Task: estimate the optB86b-vdW result for C15 HfCo2 (space group Fd-3m).
Answer: m<sub>spin</sub>(Hf) 0.07 μB and m<sub>spin</sub>(Co) 0.41 μB

Q: What does HSEsol give for C15 HfZn2 (space group Fd-3m)?
A: The m<sub>spin</sub>(Hf) is 0.59 μB.

Task: estimate the AM05 result for B2 HfCo (space group Pm-3m).
Answer: m<sub>spin</sub>(Hf) 0.00 μB and m<sub>spin</sub>(Co) 0.00 μB